Computed values

When Nd<sub>2</sub>ZnSi<sub>3</sub> (Imm2, No. 44) is calculated with r²SCAN, the width of the hyperbolic energy window is 0.00 eV, the C*<sub>ab</sub> is 3, the L* is 77, the color coordinate a* is -2, the yellowness (b*) is 3 and the lowest of the three principal plasma energies is 2.56 eV.
We ran perturbation theory (r²SCAN) on AgCuZnSiTe<sub>4</sub> (I-4, No. 82) (temperature: 600, bands: hse06, carriers: holes, doping: 19) and found that its optical dielectric constant (AMSET input) is 10.0.
We ran HSE on Ag<sub>4</sub>SiO<sub>4</sub> (P4<sub>2</sub>/n, No. 86) and found that its lattice thermal conductivity along the most conductive direction at room temperature from the Boltzmann transport equation with HSE06 is 1.37 W/mK.
When La<sub>2</sub>PtZn (Fm-3m, No. 225) is calculated with r²SCAN, the magnetization M is 0.00 μ_B/atom.